Al(CH3)3 adsorbed on Mo(110) precovered with 3.6 CH3 per nm², 1.12 nm² cell / r2SCAN+rVV10//rev-vdW-DF2 (remark: the same calculation in rev-vdW-DF2 missed its lab check on clean surfaces) / energy of adsorption (negative = exothermic) -1.82 eV
Ca-doped ZnO (P63mc, 6.25% of Zn sites substituted, 2.6×10²¹ cm⁻³), neutral dopants in a periodic supercell, undoped r2SCAN lattice parameters, without SOC / LAK on r2SCAN geometries (remark: not checked against measurements) / conduction band velocity normalized to the undoped band's at the level one electron per dopant would reach (corrected for the dopant array's band folding) 1.01 / unfolded CB spectral weight at EF assuming 1 e⁻ per dopant 93 % / projection of the conduction band onto Ca atoms at the Fermi energy for one electron per dopant atom 0.8 % / projected weight of the undoped conduction band on the atom to be replaced, at the level one electron per dopant would reach 2.7 %
MoF5* + SiCl3* -> MoF4* + SiCl3F* on Si-terminated tetragonal MoSi2 (112) / optB88-vdW//rev-vdW-DF2 (remark: this method puts whole depositions too far uphill) / energy change of the surface reaction, each species adsorbed on its own 0.28 eV
HBr-modified wurtzite ZnO(10-10) (6.0 molecules/nm² adsorbed on the clean surface), reaction HBr(g) → HBr(surface, split or whole), lateral cell area of 1.34 nm² / rev-vdW-DF2//r2SCAN+rVV10 (remark: not checked against measurements; a rebuilt layer, which a real surface needn't reach) / mean reaction energy between zero coverage and this coverage -1.97 eV / average reaction energy from 4.5 per nm² to this coverage -1.16 eV